{"compound": "Co2SnAs", "space_group": "P21/c", "method": "r2SCAN meta-GGA", "states at the Fermi level [per eV per atom]": 0.099}
{"compound": "La5Cu2Au5", "space_group": "C2/m", "method": "r2SCAN meta-GGA", "states at the Fermi level [per eV per atom]": 0.63}
{"compound": "Ca2Zn5Al3", "space_group": "P-4m2", "method": "r2SCAN meta-GGA", "states at the Fermi level [per eV per atom]": 0.39}
{"compound": "TiAgIn intermetallic", "space_group": "Cmcm, no. 63", "method": "r2SCAN meta-GGA", "states at the Fermi level [per eV per atom]": 0.35}
{"compound": "ScHf3Zn4", "space_group": "Pmmm", "method": "r2SCAN meta-GGA", "states at the Fermi level [per eV per atom]": 0.59}
{"compound": "silver nickel telluride (AgNi₅Te₈)", "space_group": "F4̄3m, no. 216", "method": "r2SCAN meta-GGA", "states at the Fermi level [per eV per atom]": 0.62}
{"compound": "LaHfPd₄Al₂ intermetallic", "space_group": "P6̄m2, no. 187", "method": "r2SCAN meta-GGA", "states at the Fermi level [per eV per atom]": 0.68}
{"compound": "Ti2VTe6", "space_group": "C2/m", "method": "r²SCAN+rVV10", "states at the Fermi level [per eV per atom]": 0.30}
{"compound": "La3Pt4Al4", "space_group": "Immm", "method": "r2SCAN meta-GGA", "states at the Fermi level [per eV per atom]": 0.43}
{"compound": "V6Mo5Al", "space_group": "Immm", "method": "r2SCAN meta-GGA", "states at the Fermi level [per eV per atom]": 0.69}
{"compound": "hafnium zirconium nitride (Hf₃Zr₆N)", "space_group": "Cmc2₁, no. 36", "method": "r2SCAN meta-GGA", "states at the Fermi level [per eV per atom]": 0.67}
{"compound": "Ba3Pt7Al2", "space_group": "R-3m", "method": "r2SCAN meta-GGA", "states at the Fermi level [per eV per atom]": 0.37}
{"compound": "Pt₆AuSn intermetallic", "space_group": "P4/mmm, no. 123", "method": "r2SCAN meta-GGA", "states at the Fermi level [per eV per atom]": 1.02}
{"compound": "tantalum ruthenium boride (Ta₂RuB₂)", "space_group": "P4/mnc, no. 128", "method": "r2SCAN meta-GGA", "states at the Fermi level [per eV per atom]": 0.44}
{"compound": "copper manganese fluoride (CuMn₂F₉)", "space_group": "C2/m, no. 12", "method": "r²SCAN+U", "states at the Fermi level [per eV per atom]": 0.008}
{"compound": "CaCu₅In₇ intermetallic", "space_group": "Imm2, no. 44", "method": "r2SCAN meta-GGA", "states at the Fermi level [per eV per atom]": 0.29}
{"compound": "MgZnGa₄ intermetallic", "space_group": "P1̄, no. 2", "method": "r2SCAN meta-GGA", "states at the Fermi level [per eV per atom]": 0.25}
{"compound": "Fe₂CuAl intermetallic", "space_group": "I4/mmm, no. 139", "method": "r2SCAN meta-GGA", "states at the Fermi level [per eV per atom]": 0.34}
{"compound": "gold indium germanide (AuIn₆Ge₂)", "space_group": "P6̄2m, no. 189", "method": "r2SCAN meta-GGA", "states at the Fermi level [per eV per atom]": 0.38}
{"compound": "Sc₂NbGa₃ intermetallic", "space_group": "Cmmm, no. 65", "method": "r2SCAN meta-GGA", "states at the Fermi level [per eV per atom]": 0.57}
{"compound": "TiNb2Bi", "space_group": "Cmcm", "method": "r2SCAN meta-GGA", "states at the Fermi level [per eV per atom]": 0.77}
{"compound": "palladium zinc antimonide (Pd₉ZnSb₂)", "space_group": "P4/mmm, no. 123", "method": "r2SCAN meta-GGA", "states at the Fermi level [per eV per atom]": 0.27}
{"compound": "V₅Cr₄Zn intermetallic", "space_group": "P4/mmm, no. 123", "method": "r2SCAN meta-GGA", "states at the Fermi level [per eV per atom]": 0.83}
{"compound": "NbSe₂S", "space_group": "P2₁/m, no. 11", "method": "r²SCAN+rVV10", "states at the Fermi level [per eV per atom]": 0.29}